Compound, Symmetry, Method, Result
hexagonal AuNa2Rb3P2, #194, r²SCAN+rVV10, absolute value of the nuclear quadrupole coupling constant of gold 897 MHz; max. NQR freq. (Au) 448 MHz
Ba2IrSi, P-3m1, r2SCAN, absolute value of the nuclear quadrupole coupling constant of iridium 552 MHz; max. NQR freq. (Ir) 276 MHz
tetragonal GaPtIrMn, #119, r2SCAN, absolute value of the nuclear quadrupole coupling constant of iridium 295 MHz; max. NQR freq. (Ir) 148 MHz; Pt-site Vzz 18.1 ×10²¹ V/m²; asymmetry parameter η of the Pt EFG tensor 0.00
orthorhombic IrMgSi, #62, r2SCAN, absolute value of the nuclear quadrupole coupling constant of iridium 168 MHz; max. NQR freq. (Ir) 85.7 MHz
hexagonal AuMn2C, #194, r2SCAN, absolute value of the nuclear quadrupole coupling constant of gold 214 MHz; max. NQR freq. (Au) 107 MHz; C-site Vzz 0.28 ×10²¹ V/m²
tetragonal AuMn, #123, r2SCAN, absolute value of the nuclear quadrupole coupling constant of gold 75.3 MHz; max. NQR freq. (Au) 37.7 MHz
orthorhombic Bi2IrBa, #63, r²SCAN+rVV10, absolute value of the nuclear quadrupole coupling constant of iridium 57.1 MHz; max. NQR freq. (Ir) 31.7 MHz
monoclinic IrZnBa3O6, #15, r2SCAN, absolute value of the nuclear quadrupole coupling constant of iridium 466 MHz; max. NQR freq. (Ir) 267 MHz